DFT results

ωB97X-D3(BJ) predicts that the gas-phase protolysis Mo(CH2CHCH2)Cp(CO)2 + CH3CH(CH3)OH → Mo(CH3CH(CH3)O)Cp(CO)2 + CH3CHCH2 has a Mo-C distance (reacting bond in the first reactant) of 2.20 Å, a Mo-C Mayer bond order (reacting bond in the first reactant) of 1.98, a Hirshfeld charge on the Mo in the first reactant of 0.38 e, a H-O distance (reacting bond in the second reactant) of 0.96 Å and a H-O Mayer bond order (reacting bond in the second reactant) of 0.98.

ωB97X-D3(BJ) predicts that the gas-phase ligand exchange Mo(CH2CHCH2)4 + SiH3N(CH3)2 → Mo(CH2CHCH2)3(N(CH3)2) + SiH3CH2CHCH2 has a Mo-C distance (reacting bond in the first reactant) of 2.29 Å, a Mo-C Mayer bond order (reacting bond in the first reactant) of 1.93, a Hirshfeld charge on the Mo in the first reactant of 0.48 e, a Si-N distance (reacting bond in the second reactant) of 1.72 Å, a Si-N Mayer bond order (reacting bond in the second reactant) of 1.11 and a Hirshfeld charge on the Si in the second reactant of 0.34 e.

ωB97X-D3(BJ) predicts that the product complex of the gas-phase ligand exchange Mo(CH2CHCH2)Cp(CO)2 + TiCl4 → MoCpCl(CO)2 + Ti(CH2CHCH2)Cl3 (spin-zero state) has a Mo-C distance (bond that the reaction breaks) of 4.63 Å, a Mo-C Mayer bond order (bond that the reaction breaks) of 0.00, a Ti-Cl distance (bond that the reaction breaks) of 2.46 Å, a Ti-Cl Mayer bond order (bond that the reaction breaks) of 0.60, a Mo-Cl distance (bond that the reaction forms) of 2.53 Å and a Mo-Cl Mayer bond order (bond that the reaction forms) of 0.51.